trigonal Hf$_{6}$NO (P$\bar{3}$, trigonal) by DFT (PBEsol) => average volume per atom 16.9 Å³ per atom
tetragonal BaAg$_{2}$AlS$_{4}$ (I$\bar{4}$2m, tetragonal) by DFT (PBEsol) => average volume per atom 22.0 Å³ per atom
hexagonal Nb$_{4}$SiC$_{2}$P (P$\bar{6}$m2, hexagonal) by DFT (r2SCAN) => average volume per atom 13.8 Å³ per atom
Cu2ZnO4 (I41/a) by DFT (r2SCAN) => average volume per atom 9.7 Å³ per atom